LiBeI<sub>3</sub> (space group C2/m) was studied in r2SCAN+rVV10, where its density equals 4.07 g/cm³, its energy above competing phases equals 29 meV/atom and its cohesive energy equals 2.88 eV/atom. LiPdIn<sub>4</sub> (space group Pmma) was studied in DFT (r2SCAN), where its density equals 7.07 g/cm³, its energy above competing phases equals 53 meV/atom, its cohesive energy equals 2.88 eV/atom and its states at Fermi level equals 0.18 per eV per atom. Within optB86b-vdW, Bi<sub>2</sub>SnTe<sub>4</sub> (space group R-3m) is found to have a density of 7.38 g/cm³ and an energy above competing phases of -13 meV/atom. Experimentally, Bi2SnTe4 (R-3m) has a density of 7.49 g/cm³ (trigonal, calculated from lattice parameters). BaRh<sub>2</sub>Al<sub>2</sub> (space group I4/mmm) was studied in DFT-PBE, where its density equals 6.20 g/cm³, its energy above competing phases equals 205 meV/atom, its cohesive energy equals 4.70 eV/atom and its states at Fermi level equals 0.28 per eV per atom. Within DFT (r2SCAN), LaRuP (space group I4<sub>1</sub>md) is found to have a density of 7.29 g/cm³, an energy above competing phases of 156 meV/atom, a cohesive energy of 5.60 eV/atom and a states at Fermi level of 0.69 per eV per atom. Within DFT (r2SCAN), lithium aluminate (space group P6<sub>3</sub>mc) is found to have a density of 3.38 g/cm³, an energy above competing phases of 40 meV/atom and a cohesive energy of 5.64 eV/atom. When LiAlO2 (γ, P41212) is measured, the density is 2.55 g/cm³. YCo<sub>3</sub>B<sub>2</sub> (space group P6/mmm) (non-spin-polarized) was studied in DFT (r2SCAN), where its density equals 7.46 g/cm³, its cohesive energy equals 5.50 eV/atom and its states at Fermi level equals 0.55 per eV per atom. La<sub>2</sub>NBr (space group P6<sub>3</sub>/mmc) was studied in DFT (r2SCAN), where its density equals 6.56 g/cm³ and its states at Fermi level equals 0.23 per eV per atom.